DFT results

Q: What does LDA give for monoclinic Sn<sub>2</sub>Ti<sub>2</sub>S<sub>5</sub>Se<sub>3</sub> in Pm, no. 6?
A: The N(E) within ~0.4 eV of E<sub>F</sub> is 0.292 states/eV per atom.

Task: estimate the PBEsol result for tetragonal Ti<sub>2</sub>MnFe intermetallic in P4/mmm, no. 123 (+1.5% biaxial strain in the (001) plane).
Answer: N(E) within ~0.4 eV of E<sub>F</sub> 0.759 states/eV per atom, spin polarisation of the electronic states near the Fermi level -34.27 % and max. atomic spin moment m<sub>s</sub> 0.766 μ_B

Q: What does PBE give for a La substitutional on Y (LaY) in AlB2-type YB<sub>2</sub> in P6/mmm, no. 191 (on 1 of 8 sublattice sites)?
A: The N(E) within ~0.4 eV of E<sub>F</sub> is 0.378 states/eV per atom.

Q: What does r²SCAN give for monoclinic Mn<sub>5</sub>Pt<sub>3</sub>Ni<sub>4</sub> intermetallic in Pm, no. 6 (remark: not the ground state)?
A: The N(E) within ~0.4 eV of E<sub>F</sub> is 0.661 states/eV per atom, the spin polarisation of the electronic states near the Fermi level is -28.57 % and the max. atomic spin moment m<sub>s</sub> is 3.769 μ_B.

Task: estimate the optB88-vdW result for C15 Cr<sub>2</sub>Nb (remark: doubtful).
Answer: N(E) within ~0.4 eV of E<sub>F</sub> 1.029 states/eV per atom

Q: What does PW91 give for monoclinic Mg<sub>5</sub>AgAuZn<sub>5</sub> intermetallic in Pm, no. 6 (remark: doubtful)?
A: The N(E) within ~0.4 eV of E<sub>F</sub> is 0.326 states/eV per atom.

Task: estimate the r2SCAN+rVV10+SOC result for trigonal hafnium niobium tin sulfide (HfNbSnS<sub>6</sub>) in P3m1, no. 156.
Answer: N(E) within ~0.4 eV of E<sub>F</sub> 0.237 states/eV per atom

Q: What does PW91 give for an O substitutional on N (ON) in hexagonal hafnium zirconium nitride (HfZrN<sub>2</sub>) in P-6m2, no. 187 (doped with 25% oxygen and biaxially strained by -1.2% in the (0001) plane)?
A: The N(E) within ~0.4 eV of E<sub>F</sub> is 0.312 states/eV per atom.

Q: What does PBEsol give for tetragonal tantalum tungsten nitride (Ta<sub>3</sub>W<sub>3</sub>N<sub>4</sub>) in P4mm, no. 99?
A: The N(E) within ~0.4 eV of E<sub>F</sub> is 0.302 states/eV per atom.

Q: What does r2SCAN+SOC give for monoclinic hafnium tantalum carbide (HfTa<sub>2</sub>C<sub>3</sub>) in C2/m, no. 12?
A: The N(E) within ~0.4 eV of E<sub>F</sub> is 0.259 states/eV per atom.

Q: What does PBEsol give for an As substitutional on Ge (AsGe) (site 3 of 3) in hexagonal Pd<sub>4</sub>GeSi in P-6, no. 174 (on 1 of 6 sublattice sites)?
A: The N(E) within ~0.4 eV of E<sub>F</sub> is 0.224 states/eV per atom.

Q: What does r²SCAN give for monoclinic Ti<sub>2</sub>CuAl<sub>3</sub> intermetallic in Cm, no. 8?
A: The N(E) within ~0.4 eV of E<sub>F</sub> is 0.654 states/eV per atom.